r²SCAN run on hexagonal Tl₂Eu (P6₃/mmc) finished: width of the hyperbolic region = 0.00 eV, absorptive part ε2 of the interband dielectric function averaged from 800 to 2500 nm = 33
HSE run on Sr2InMoO6 (I4/mmm) finished: calculated energy band gap = 1.66 eV
r2SCAN+rVV10 run on RbMnSe2 (I-4m2) finished: Mn magnetic moment = 3.91 μB, Se magnetic moment = -0.12 μB
r²SCAN run on orthorhombic InCo₂Zr₂ (Cmmm) finished: normalized volume derivative of the magnetic moment, (V/M)(dM/dV) = 1.40, bulk modulus = 115 GPa
HSE run on RbIn2MoF8 (C2/m) finished: calculated minimum vertical gap between the valence and conduction bands = 2.53 eV
r2SCAN+rVV10 run on trigonal ScCdAgCl₆ (P3̄1c) finished: ΔE_hull = 12 meV per atom, atomization energy per atom = 3.57 eV atom⁻¹, D_calc = 3.67 g/cm³
r2SCAN+rVV10 run on AgCd5Cl12 (C2/m) finished: VB effective density of states at 300 K = 1.3e+21 cm^-3, energy separation to the next valence band of the same spin = 0.01 eV
r²SCAN run on orthorhombic K₃EuSi₃O₁₀H₂ (Pnma) finished: second-order elastic constant C44 = 17.5 GPa, second-order elastic constant C55 = 28.5 GPa, second-order elastic constant C66 = 28.5 GPa